Compound & Case & Method & ⟨d(Ga-N)⟩ to the surface before the kick [Å] & Length of the group's internal Ga-F bond before the kick [Å] & net Bader charge on the group before the kick [e] & Bader charge on the kicked Ga atom before the kick [e] & Mean Bader charge on the bonded N neighbors before the kick [e] \\
\hline
GaN(10-10) fully terminated with F on the top Ga atoms and H on the top N atoms, one per atom & recoil ejection of GaF from the surface, recoil group: whole GaF, direction: outward normal, Ga-N bonds to surface: 3, depth of group's Ga below highest atom: 1.60 Å, cell: 0.99 nm², temperature: 0 K & r2SCAN meta-GGA & 1.94 & 1.78 & 1.00 & 1.74 & -1.58 \\